Computed values

r²SCAN+rVV10 predicts that rhombohedral PbB2GeO6 in R-3 has a formation energy of -2.16 eV/atom.
rVV10 gives CuAu-ordered copper aluminium diselenide a formation energy of -0.50 eV/atom.
WC predicts that orthorhombic MgCd3O4 in Cmmm has a formation energy of -1.56 eV/atom.
BLYP predicts that trigonal Co2PbGe2 in P-3m1 has a formation energy of 0.31 eV/atom.
PBEsol gives triclinic Ba2Sr2Ti2Se7S in P1 a formation energy of -1.68 eV/atom.
vdW-DF-cx predicts that Bi2O2S in P-3m1 has a formation energy of -1.10 eV/atom.
MACE-MPA-0 (machine-learned potential) predicts that HgPt3Al8 in Pm-3m has a formation energy of -0.67 eV/atom.
PBEsol gives hexagonal TiSiC2 in P6_3mc a formation energy of -0.11 eV/atom.